According to GW (G₀W₀@r²SCAN), the neutral point defect S_{Se} in orthorhombic WMo3S6Se2 (Imm2, orthorhombic) (supercell size: 24 atoms) has a calculated width of the largest electronic gap close to EF of 1.210 eV and a calculated energy gap between occupied and unoccupied states of 1.210 eV.

According to HSE06, the point defect Mg_{Ca} in monoclinic BaCaAg2Zn2 (C2/m, monoclinic) (substituted fraction x = 1/4) has a substitution energy of 0.34 eV.

At the HSE06 level, cubic Sr7PbO8 (Fm-3m, cubic) shows a calculated band gap Eg of 3.83 eV.

At the r2SCAN level, the (11-20) facet of trigonal Sc3Sb2S (P-3m1, trigonal) (t_film = 5.9 Å) shows an E_surf of 1.05 J/m2.

At the r2SCAN level, the point defect Ge_{Si} in B2 FeSi (substituted fraction x = 1/16) shows a length of lattice vector a of 2.736 angstrom, an average nearest-neighbor distance at the 8-coordinate dopant site of 2.392 angstrom and a relative change in mean atomic volume of 0.959 %.

At the optPBE-vdW level, the point defect In_{Al} (next to 7 Al and 5 W) in monoclinic W2MoAl8 (C2/m, monoclinic) (substituted fraction x = 1/24) (remark: doubtful: it includes the strain energy of another functional's geometry) shows a substitution energy of 1.42 eV.

According to PBEsol, tetragonal Y8InSe4 (I4/m, tetragonal) has an elastic constant C33 of 110.5 GPa, an elastic constant C44 of 41.70 GPa, a Poisson's ratio (Voigt–Reuss–Hill average) of 0.285, a vL (polycrystal) of 4.441 km/s, a vt (polycrystal) of 2.435 km/s and a Debye temperature (elastic) of 271.4 K.

At the PBEsol level, the point defect Nb_{Cr} in hexagonal CrN2 (P63/mmc, hexagonal) (substituted fraction x = 1/18) shows a calculated width of the largest electronic gap close to EF of 0.680 eV and a calculated energy gap between occupied and unoccupied states of 0.000 eV.

At the HSE06+D3(BJ) level, a neutral S vacancy in HfSnS2Te2 (P-3m1) (24-atom cell, from the pure elements) (remark: doubtful: it includes the strain energy of another functional's geometry) shows a defect formation energy of 2.16 eV.

At the r2SCAN level, the (010) facet of orthorhombic Nb5Cr (Cmmm, orthorhombic) (t_film = 13.4 Å) shows a work function φ of 4.54 eV.

According to HLE16, trigonal MnPbTeO6 (P312, trigonal) (remark: not the ground state) has a largest single-site spin moment (m_max) of 3.409 μB.

According to r²SCAN+D3(BJ)-ATM, orthorhombic Au4InSn2Sb (Pmm2, orthorhombic) has an E_form of -0.11 eV/atom.

At the r²SCAN+rVV10 level, the neutral point defect V_{Ni} (site 7 of 7) in triclinic Cr2Ni13 (P-1, triclinic) (supercell size: 30 atoms) shows a density of states within about 0.4 eV of the Fermi energy of 1.216 states/eV per atom, a spin polarization around the Fermi energy of -18.24 %, a net μ_spin per cell of 23.34 μB and a largest single-site spin moment (m_max) of 2.486 μB.

At the PBEsol level, the (110) facet of tetragonal Ti2MoAl (P4/mmm, tetragonal) (t_film = 11.4 Å) shows an E_surf of 2.32 J/m2.

According to PBEsol, the point defect Ti_{In} (next to 4 P) in tetragonal In4AlP3Sb2 (I-4m2, tetragonal) (substituted fraction x = 1/12) (remark: doubtful: it relaxed to a cell whose proportions differ from the given one's by over 8%) has a substitution energy of 0.04 eV.

At the r²SCAN+rVV10 level, monoclinic NbWV2O8 (Cm, monoclinic) shows a density of states within about 0.4 eV of the Fermi energy of 0.268 states/eV per atom, a spin polarization around the Fermi energy of 88.16 % and a largest single-site spin moment (m_max) of 1.717 μB.

At the HSE06 level, the point defect Sb_{In} (6-fold site) in trigonal Pt2In3 (P-3m1, trigonal) (substituted fraction x = 1/18) shows a density of states within about 0.4 eV of the Fermi energy of 0.213 states/eV per atom.

At the r2SCAN level, the (10-10) surface of Ta2AlC MAX phase (P63/mmc) (13.3 Å film) shows an average nearest-neighbor distance ⟨dNN⟩ of 2.311 angstrom, a film thickness (nucleus to nucleus) of 12.01 angstrom and a separation of the closest pair of atoms of 2.124 angstrom.

At the PBEsol level, the (100) surface of V3PtN (C2/m) (8.8 Å film) shows an E_surf of 2.76 J/m2.

At the r²SCAN+SOC level, the (010) facet of monoclinic PtSn2 (P21/c, monoclinic) (t_film = 9.9 Å) shows a work function φ of 4.29 eV.

According to r2SCAN, rhombohedral Zn2SnGeO6 (R3, rhombohedral) has an average electron effective mass of 0.23 m_0.

According to PBEsol, the (10-11) surface of SrMg2P2O8 (P-3) (3.9 Å film) has an ionization energy of 6.58 eV.

According to r²SCAN+SOC, tetragonal V5Mo4Rh (P4/mmm, tetragonal) has an E_form of -0.18 eV/atom.

According to rev-vdW-DF2, tetragonal Sr2RuRhSi2 (P-4m2, tetragonal) has a density of states within about 0.4 eV of the Fermi energy of 0.535 states/eV per atom.